Simulation summary

Calculations on the TaBr5 adsorbate on the Si termination of TaSi2(10-12) with an existing CH3 adlayer (6.5 CH3 nm⁻²) (1.53 nm² cell) with rev-vdW-DF2 (remark: a rough estimate, and no saddle; the path's top lies elsewhere) yield a barrier to passage of the molecule through the surface layer, measured from the gas phase of 1.19 eV.